Task: estimate the optB88-vdW on rev-vdW-DF2 geometries result for an ordered monolayer of the thiol C7H8S (R-SH → RS* + ½ H2, R = benzyl) on clean Cu(111) (3.64 molecules/nm², 1 per cell) (remark: not checked against measurements; without the metal adatoms that real thiolates bind).
Answer: energy of reaction per attached molecule starting from the unfunctionalised substrate and the gas (negative if downhill) -1.68 eV

Task: estimate the rev-vdW-DF2 result for an ordered monolayer of the aminosilane C14H16F17NSi (O-H* + R-SiMe2(NMe2) → O-SiMe2R* + HNMe2, R = 1H,1H,2H,2H-perfluorodecyl) on α-Al2O3(0001) hydroxylated to 15.3 bridge-bonded OH per nm² (2.04 molecules/nm², 2 per cell) (remark: not checked against measurements).
Answer: energy of reaction per attached molecule starting from the unfunctionalised substrate and the gas (negative if downhill) -0.98 eV and ΔE_rxn per unit area (vs uncoated surface + gas, negative if exothermic) -2.0 eV/nm²

Q: What does BEEF-vdW on rev-vdW-DF2 geometries give for an ordered monolayer of the phosphonic acid C11H26NO3P (R-PO(OH)2 → RPO3H* + H*, R = 11-aminoundecyl, H* on a surface anion) on bare (-111)-oriented monoclinic HfO2 surface (2.29 molecules/nm², 1 per cell) (remark: not checked against measurements; protons moved, so the layer isn't quite the equation's product)?
A: The energy of reaction per attached molecule starting from the unfunctionalised substrate and the gas (negative if downhill) is -3.69 eV.

Q: What does BEEF-vdW on rev-vdW-DF2 geometries give for an ordered monolayer of the phosphonic acid C18H39O3P (R-PO(OH)2 → RPO3* + H2, R = octadecyl) on clean Mo(110) (3.58 molecules/nm², 1 per cell) (remark: not checked against measurements)?
A: The energy of reaction per attached molecule starting from the unfunctionalised substrate and the gas (negative if downhill) is -4.17 eV and the bare-surface work function Φ_0 is 4.79 eV.